DFT results

| Compound | System | Functional | Remark | ΔE$_B$(Ga 2p) relative to the same site in the perfect lattice [eV] | Ga 2p XPS chemical shift vs. the mean of all gallium sites in the defect-free crystal [eV] |
|---|---|---|---|---|---|
| monoclinic Ga$_2$O$_3$ | F–Ge defect pair (F$_{O}$–Ge$_{Ga}$), charge 0, on the O site with 3 Ga at 1.84 to 1.94 Å and the Ga site with 4 O at 1.84 to 1.87 Å, atom: Ga with 1 F at 1.84 Å and 5 O at 1.87 to 2.21 Å, 1.8 Å from the defect | PBEsol ΔSCF on r2SCAN geometries | such values missed their lab check, which had only other elements | 0.18 | 0.12 |